First-principles data

PBE0-D3(BJ) gives the gas-phase reaction WOCl4(NCMe) → WOCl4 + MeCN (NCMe: acetonitrile) (remark: this method missed its lab check) a bond dissociation enthalpy (BDE) at 298 K of 60.1 kJ mol⁻¹ and a reaction entropy at 298 K and 1 bar of 128 J/(mol K).